DFT results

Q: What does r2SCAN+SOC give for Ta8Rh (I4/mmm)?
A: The cell volume per atom is 17.4 Å³/atom.

Task: estimate the HISS result for Y2NiZn7 (P-4m2).
Answer: N(E) within ~0.4 eV of EF 0.455 states/eV per atom

Task: estimate the r²SCAN result for Sc2IrCrO8 (Cmmm).
Answer: N(E) within ~0.4 eV of EF 0.291 states/eV per atom, degree of spin polarisation around EF 60.14 % and maximum site-projected spin moment 1.387 μ_B

Task: estimate the HSE result for a (1 1 0) slab of Sc4GeO8 (C2/m) (8.9 Å thin film).
Answer: conduction band minimum below the vacuum level 1.47 eV

Q: What does PET-OMAD-S+D3(BJ) (machine-learned potential) give for InGa5Se5S (Cm)?
A: The formation energy is -0.53 eV/atom.

Task: estimate the GGA-PBEsol result for neutral lanthanum on the yttrium site (site 1 of 2) in LaY3As4 (Cmmm) (simulation box of 32 atoms).
Answer: N(E) within ~0.4 eV of EF 0.146 states/eV per atom

Task: estimate the r2SCAN+rVV10 result for iron substituting for tungsten (next to 4 Mo and 4 W) in TaW3Mo2 (P4/mmm) (1 of 12 replaced).
Answer: N(E) within ~0.4 eV of EF 0.479 states/eV per atom, degree of spin polarisation around EF 10.35 %, cell spin magnetic moment 2.254 μ_B and maximum site-projected spin moment 2.649 μ_B

Task: estimate the r2SCAN+D3(BJ) result for BaCu6SeTe6 (P2).
Answer: calculated highest occupied to lowest unoccupied eigenvalue gap 0.000 eV